| Compound | System | Method | Remark | Initial-state Ga 1s binding energy relative to the average for gallium in the defect-free film [eV] | Ga 1s binding energy shift without final-state effects, relative to the same atom in the absence of the defect [eV] |
|---|---|---|---|---|---|
| amorphous gallium zinc oxide with an atomic Ga:Zn ratio of 5:1 | Ga atom (bonded to 4 O; 2.56 Å from the defect) at interstitial H (charge -1; as a hydroxyl; nearest metals Zn at 2.5 Å, Ga at 2.5 Å, Ga at 2.6 Å, Ga at 2.6 Å and Ga at 2.8 Å) | r2SCAN | not checked against measurements; a learned potential made the glass; metals trap two of the electrons; without the cell's charged background, about 0.2 eV higher per unit of positive charge; with the core hole its sign may differ | -0.24 | 0.08 |